First-principles data

compound  symmetry  theory  energy of formation [eV/atom]
Tl2SeBr6  Fm-3m  SevenNet-0 (machine-learned potential)  -0.6
SbAl2PAs2  Cm  PET-OMat-S (machine-learned potential)  -0.2